Computed values

Calculations on a surface Zn atom (bonded to 3 O, and to Cl of the adsorbate; 1.5 Å below the adsorbate-free surface's top heavy atom; one of 2 alike) beside reacted HCl (split into Cl (on Zn) and H (on O)) on pristine am-InGaZnO₄ surface (coverage 0.86 per nm²) with PBEsol ΔSCF on r²SCAN+rVV10 geometries (remark: its lab check passed, but had no case like this; one small patch, and a learned potential made the glass; its calibration, in a metal, may not carry over; other products may be lower) yield a Zn 2p3/2 binding energy (referenced to the vacuum level of the adsorbate-free surface, calibrated to one measured line) of 1027.35 eV.
With LDA, we obtain for polar orthorhombic (Pca21) HfO2 ((011) film at -2% biaxial strain, lowest unconstrained path found for polarization reversal in 32 formula units) (remark: not checked against measurements; the path passes a structure below both polar states) an energy barrier to polarisation reversal, ΔE_b of 24.6 meV per formula unit.